Simulation summary

| crystal | symmetry | system | theory | average DOS within approximately ±0.2 eV of the Fermi level [states/eV per atom] |
|---|---|---|---|---|
| CrB-type VB(001) surface | - | t_film = 5.9 Å | PW91 | 0.506 |
| WMoN | Imma | (110) surface, 4.5 Å film | r²SCAN | 0.851 |